Simulation summary

The (001) surface of monoclinic K₂Ge₂SiO₇ in P2₁ was studied in r²SCAN+rVV10, where its surface energy equals 0.6 J m-2. tetragonal AgCdBeAlS₄ in I4̄ was studied in r²SCAN+rVV10, where its ΔH_f equals -0.9 eV/atom. Within r2SCAN, the (112̄0) surface of trigonal Sr₂LaIn₅As₆ in P3m1 is found to have a NH₃ adsorption energy ΔE_ads in the molecular state from r2SCAN of -1.08 eV. Within r2SCAN, cubic KLiTlGaF₆ in F4̄3m is found to have a compression modulus of 54 GPa. orthorhombic PrNiSn₂ in Cmcm was studied in r2SCAN, where its theoretical density equals 7.87 g cm⁻³ and its electronic density of states at the Fermi level N(E_F) equals 0.451 per eV per atom. orthorhombic KTiTaO₅ in Pnma was studied in HSE06, where its calculated minimum direct energy gap equals 4.92 eV. Within r2SCAN, monoclinic Na₂Ir₃O₈ in C2/m is found to have a largest atomic magnetic moment of 0.57 μB, a saturation magnetic polarisation J_s of 0.00 T and an energy advantage of parallel spin alignment over the best alternative arrangement of -44 meV per magnetic atom. rhombohedral SrMgSbBr in R3̄m was studied in HSE06 with spin-orbit coupling where it matters, averaged at 300 K, over all directions, where its HSE06 mean hole effective mass m_h* equals 0.50 mₑ. Sc7Ta8N16 in P-3m1 was studied in r2SCAN, where its ΔH_f equals -1.8 eV/atom. Within r2SCAN, trigonal Sc₁₄Hf₃Zn₃₁ in P3m1 is found to have a shear modulus of 50 GPa and a tensile modulus of 125 GPa. Within r²SCAN+U, trigonal CrSb₂O₆ in P3̄ is found to have a calculated minimum direct energy gap of 1.55 eV. The (021) surface of monoclinic Tl₂Mg₁₁Cd₄Te₁₆ in Cm was studied in r2SCAN, where its surface energy equals 0.3 J m-2. Within r²SCAN+U, β-mercuric chromate is found to have a shear modulus of 7 GPa and a tensile modulus of 21 GPa. Within r2SCAN, trigonal PbCdTeO₆ in P321 is found to have a volume per atom of 13 Å3/atom. Within r²SCAN-L, rhombohedral Ba₂Pt₃Ag₆Cd₈ in R3̄m is found to have a net magnetic moment μ of 0.0 μB/atom. Within r²SCAN+rVV10, NiPdAs4 in P21/c is found to have a shear modulus of 69 GPa and a tensile modulus of 175 GPa.